Calculated properties

tetragonal RuNb (P4/nmm) was studied in LAK, where its density of states within about 0.2 eV of the Fermi level equals 0.792 states/eV per atom and its mean Fermi velocity equals 3.552 10⁵ m/s.
Within HSE06, BP (P42/mnm) is found to have a density of 2.837 g/cm³, a mean distance to the nearest neighbour of 1.941 Å, a lattice constant a of 5.536 Å, a lattice constant c of 3.192 Å and a mean distance from the B site to its 4 nearest neighbours of 1.964 Å. Measurements on BP (cubic, F-43m) find a density of 2.9 g/cm³ (298 K).
monoclinic HfSnK₂Te₄ (P2/m) was studied in SevenNet-l3i5 (machine-learned potential), where its bulk modulus equals 20 GPa.
Within HSE06, orthorhombic Cd₄SSe₃ (Pmmm) is found to have an energy of formation of -0.6 eV per atom.
Within HISS, Au2AgZn (P4/mmm) (at 16 GPa) is found to have a lowest optical phonon at the zone centre (negative if imaginary) of 84.38 cm⁻¹.
Within r2SCAN+rVV10, monoclinic ZrHfSe₄ (C2/m) is found to have a density of 6.377 g/cm³, a mean distance to the nearest neighbour of 2.673 Å, a lattice constant a of 14.01 Å, a lattice constant b of 3.770 Å, a lattice constant c of 6.530 Å and a β of the conventional cell of 117.8 °.
orthorhombic Sn₂OFBr (Cmme) was studied in DSH (remark: doubtful: the cell's symmetry or starting geometry may have kept it from a lower structure), where its calculated smallest direct gap equals 3.095 eV.
trigonal Zr₂Ru₃Si (P-3m1) was studied in PET-OMAD-S (machine-learned potential), where its transverse speed of sound in a polycrystal equals 3.251 km/s and its elastic Debye temperature equals 435.5 K.
Ti2Sn2Te3SSe4 (P1) was studied in LDA, where its calculated smallest direct gap equals 0.332 eV.
monoclinic Sc₆AsPS₄ (C2/m) was studied in r2SCAN, where its energy of formation equals -2.0 eV per atom.
Within r2SCAN, Sr2Ag2PAs (P-6m2) is found to have a mean electron mass of 0.04 electron masses.
Within PBEsol, defect chalcopyrite CdAl2Te4 (I-4) is found to have a bulk modulus of 30 GPa.
Within PET-MAD-S 1.6 (machine-learned potential), orthorhombic Pd₅Mg (Cmmm) is found to have a shear modulus (Hill average) of 45.34 GPa, a Young's modulus (Hill average) of 122.8 GPa, a Poisson's ratio (Hill average) of 0.354, a longitudinal speed of sound in a polycrystal of 4.426 km/s, a transverse speed of sound in a polycrystal of 2.103 km/s and an elastic Debye temperature of 285.5 K.
monoclinic BaLi₂I₄ (C2/m) was studied in HSE06 (remark: doubtful: two programs disagree under PBEsol), where its volume equals 43 Å³ per atom.
trigonal PbBe₂S₃ (P-3m1) was studied in HSE06 (remark: doubtful: it includes the strain energy of another functional's geometry), where its energy of formation equals -0.4 eV per atom.
Within PBEsol, hexagonal Hf₂S (P6₃/mmc) is found to have a resistivity times mean free path, ρλ (along c) of 22.26 10⁻¹⁶ Ω m².
Within HSE06, orthorhombic AuNb (Cmme) is found to have a lowest optical phonon at the zone centre (negative if imaginary) of 37.47 cm⁻¹.
Within r2SCAN, trigonal CGe₂Si₅ (P3m1) (remark: without LO-TO splitting) is found to have a top optical phonon of 636 cm⁻¹.
Within PBEsol, orthorhombic InCu₂Y₂ (Immm) is found to have a lowest optical phonon at the zone centre (negative if imaginary) of 100.0 cm⁻¹, an electron-phonon coupling constant λ of 0.488 and an electrons' mean free path at 300 K of 3.950 nm.
hexagonal AuInO₂ (P6₃/mmc) was studied in PBEsol, where its volume equals 15 Å³ per atom.
Within MACE-MPA-0 (machine-learned potential), trigonal Tl₂Al₂TeSe₃ (P3m1) is found to have an elastic constant C44 of 16.84 GPa, a Poisson's ratio (Hill average) of 0.294, a longitudinal speed of sound in a polycrystal of 3.027 km/s, a transverse speed of sound in a polycrystal of 1.635 km/s and an elastic Debye temperature of 183.6 K.
tetragonal MgCaSe₂ (P4/mmm) (-0.5% isotropic strain within the (100) plane) was studied in PET-OMAD-S+D3(BJ) (machine-learned potential), where its energy relative to the unstrained cell equals 0.437 meV/atom and its mean in-plane stress, positive in tension equals -0.650 GPa.
orthorhombic LaGeN₂F (Cmcm) (-2.4% strain applied along the [100] axis) was studied in PBEsol+D3, where its volume equals 15 Å³ per atom.
zinc blende CoN was studied in vdW-DF, where its volume equals 10 Å³ per atom.
orthorhombic GaW₆Ti (Amm2) was studied in rMS-RPBEl (remark: doubtful: the average over energy may be far from the value at the Fermi level itself, and can even change the other way), where its density of states within about 0.2 eV of the Fermi level equals 0.701 states/eV per atom.
orthorhombic NaH₂I (Pmmn) was studied in PBEsol (remark: doubtful), where its hole mass (harmonic mean over directions) equals 1.229 m_e.
CuCrO2 (Cmcm) (+3% uniaxial strain along [100]) was studied in optPBE-vdW, where its net moment equals 0.0 μB per atom.
tetragonal MnLuNO (P4/mmm) was studied in PBEsol (remark: not the ground state), where its lowest optical phonon at the zone centre (negative if imaginary) equals 140.8 cm⁻¹.
monoclinic Ag₂CO₃ (sheared by +2.25% between the [001] and [010] axes) was studied in PBEsol, where its energy relative to the unstrained cell equals 0.473 meV/atom and its shear stress equals 0.542 GPa.
tetragonal Fe₄Y₄B₃C (I4mm) was studied in LDA (remark: doubtful: the result may owe much to the strain of another method's geometry), where its spin polarisation near the Fermi level equals -34.88 % and its largest spin moment on one atom equals 1.357 μB.
trigonal Ti₂CN₄ (P-3m1) was studied in r2SCAN, where its hole mass (harmonic mean over directions) equals 1.433 m_e, its shear modulus (Hill average) equals 28.61 GPa, its Young's modulus (Hill average) equals 81.67 GPa, its elastic constant C11 equals 224.6 GPa and its elastic constant C12 equals 168.1 GPa.
tetragonal As₂O₂Te (I4/mmm) was studied in r2SCAN (remark: without LO-TO splitting), where its top optical phonon equals 381 cm⁻¹.